Crystal	Symmetry	Case	experiment	Theory	Remark	Result
monoclinic Ga1 In3 S2 Se1 Te1	Pm, monoclinic	-	-	r2SCAN	-	mean electronic relative permittivity 9.586; long-wavelength refractive index (mean over directions) 3.096
KTlAg4Nb2S8	Pm	-	-	PBEsol	-	mean electronic relative permittivity 5.591; long-wavelength refractive index (mean over directions) 2.365
tetragonal MgCd2HgS4 (magnesium cadmium mercury sulfide)	I-42m, tetragonal	-	-	PBEsol	doubtful	mean electronic relative permittivity 6.305; lattice thermal conductivity across the c axis at 300 K 3.262 W/(m K); long-wavelength refractive index (mean over directions) 2.511
monoclinic ordered Ca2Se0.5S2.5	Cm, monoclinic	using the Ba4SeS5 cell parameters	-	r2SCAN	doubtful: a control may not isolate what it is meant to, or may not be quite as described	mean electronic relative permittivity 5.113
PbSnO3	R-3	-	-	PBEsol	-	mean electronic relative permittivity 4.905; long-wavelength refractive index (mean over directions) 2.215; birefringence (extraordinary less ordinary index) -0.090
monoclinic Mg4 S2 Se2 Te1 Zn1	Cm, monoclinic	-	-	r2SCAN	-	mean electronic relative permittivity 4.626; long-wavelength refractive index (mean over directions) 2.151
ScCuSe2	P-421m	-	-	r²SCAN+D3(BJ)	doubtful	mean electronic relative permittivity 11.00; long-wavelength refractive index (mean over directions) 3.317
tetragonal Cd4 Mg1 Se1 Te4	I-4m2, tetragonal	-	-	PBEsol	doubtful	mean electronic relative permittivity 7.952; long-wavelength refractive index (mean over directions) 2.820
monoclinic ordered Rb0.2K0.8F	C2/m, monoclinic	-	-	PBEsol	-	mean electronic relative permittivity 2.052; long-wavelength refractive index (mean over directions) 1.432
rhombohedral Zn2TiSnO6 (zinc titanium tin oxide)	R3, rhombohedral	-	-	r²SCAN+D3(BJ)	-	mean electronic relative permittivity 4.832; long-wavelength refractive index (mean over directions) 2.198; birefringence (extraordinary less ordinary index) -0.163
Na3Ag2AuC6	C2/m	-	-	r2SCAN	-	mean electronic relative permittivity 4.131; long-wavelength refractive index (mean over directions) 2.033
Cu3Sc3SiSe8	P-4	-	-	PBEsol	doubtful	mean electronic relative permittivity 8.970; long-wavelength refractive index (mean over directions) 2.995
rhombohedral Rb4CdP2 (rubidium cadmium phosphide)	R-3m, rhombohedral	-	-	PBEsol	doubtful	mean electronic relative permittivity 5.038; long-wavelength refractive index (mean over directions) 2.245
Ca2SiGeO6	Fm-3m	on the lattice of Sr2SiGeO6	-	LDA	doubtful	mean electronic relative permittivity 4.205; long-wavelength refractive index (mean over directions) 2.051
tetragonal ZnBeSe2 (zinc beryllium selenide)	I-42d, tetragonal	-	-	SG4	-	mean electronic relative permittivity 6.771; long-wavelength refractive index (mean over directions) 2.602; birefringence (extraordinary less ordinary index) -0.037
tetragonal YOF	-	-	refractive index 1.682 (tetragonal, at 589 nm, least principal value)	PBEsol	-	mean electronic relative permittivity 3.454; long-wavelength refractive index (mean over directions) 1.858; birefringence (extraordinary less ordinary index) -0.132
Sn3GeSe4	Cm	-	-	PBEsol	doubtful	mean electronic relative permittivity 11.37; long-wavelength refractive index (mean over directions) 3.372
tetragonal Cs2K2AuCl3 (cesium potassium gold chloride)	P4/mmm, tetragonal	-	-	LDA	-	mean electronic relative permittivity 2.994; long-wavelength refractive index (mean over directions) 1.730; birefringence (extraordinary less ordinary index) 0.094
AgBC4P4	P-43m	-	-	r2SCAN	-	mean electronic relative permittivity 3.564; long-wavelength refractive index (mean over directions) 1.888; birefringence (extraordinary less ordinary index) 0.000
orthorhombic CaCdZn2S4 (calcium cadmium zinc sulfide)	Amm2, orthorhombic	-	-	r²SCAN+D4	-	mean electronic relative permittivity 5.015; long-wavelength refractive index (mean over directions) 2.239
MgBeSi2As4	I-4	-	-	PBEsol	doubtful	mean electronic relative permittivity 11.01; mean lattice thermal conductivity at 300 K 23.12 W/(m K); lattice thermal conductivity across the c axis at 300 K 23.59 W/(m K); lattice thermal conductivity along the c axis at 300 K 22.20 W/(m K); mean lattice thermal conductivity at 300 K with a single isotope of each element 23.28 W/(m K); long-wavelength refractive index (mean over directions) 3.318
monoclinic Hg1 Na2 Se1 Si1 Te3	Cm, monoclinic	-	-	r2SCAN	doubtful	mean electronic relative permittivity 7.079; long-wavelength refractive index (mean over directions) 2.661
rhombohedral LiIrSe2 (lithium iridium selenide)	R-3m, rhombohedral	-	-	r²SCAN+D3(BJ)	doubtful	mean electronic relative permittivity 11.51; long-wavelength refractive index (mean over directions) 3.393
rhombohedral CsAcTe2 (cesium actinium telluride)	R-3m, rhombohedral	-	-	AK13	-	mean electronic relative permittivity 4.391; long-wavelength refractive index (mean over directions) 2.096; birefringence (extraordinary less ordinary index) -0.191
HfNb2O7	Pa-3	at 6 GPa	-	r2SCAN	-	mean electronic relative permittivity 3.745; long-wavelength refractive index (mean over directions) 1.935; birefringence (extraordinary less ordinary index) 0.000
cubic ordered Hg0.25Mg0.75Te	P-43m, cubic	-	-	PBEsol	doubtful	mean electronic relative permittivity 7.206; long-wavelength refractive index (mean over directions) 2.684
Sr2CaSSe2	C2/c	-	-	r2SCAN	-	mean electronic relative permittivity 4.679; long-wavelength refractive index (mean over directions) 2.163
tetragonal KRbMg2As2 (potassium rubidium magnesium arsenide)	P4mm, tetragonal	-	-	PBEsol	doubtful	mean electronic relative permittivity 6.997; mean lattice thermal conductivity at 300 K 2.752 W/(m K); lattice thermal conductivity across the c axis at 300 K 3.659 W/(m K); lattice thermal conductivity along the c axis at 300 K 0.938 W/(m K); mean lattice thermal conductivity at 300 K with a single isotope of each element 2.802 W/(m K); long-wavelength refractive index (mean over directions) 2.645
monoclinic Rb2NaInI4 (rubidium sodium indium iodide)	P2/m, monoclinic	ε_biax = +0.75% in the (100) plane	-	r²SCAN+D3(BJ)-ATM	-	mean electronic relative permittivity 3.388; long-wavelength refractive index (mean over directions) 1.841
trigonal Mg2ZnO3 (magnesium zinc oxide)	P-3m1, trigonal	-	-	r2SCAN	-	mean electronic relative permittivity 3.456; long-wavelength refractive index (mean over directions) 1.859; birefringence (extraordinary less ordinary index) -0.018
monoclinic O11 P4 Pd2 S1	P2, monoclinic	-	-	r2SCAN	-	mean electronic relative permittivity 3.299; long-wavelength refractive index (mean over directions) 1.816
tetragonal Ba4Sr2ZrO8 (barium strontium zirconium oxide)	I4/mmm, tetragonal	-	-	r²SCAN+D3(BJ)	-	mean electronic relative permittivity 3.593; long-wavelength refractive index (mean over directions) 1.895; birefringence (extraordinary less ordinary index) 0.002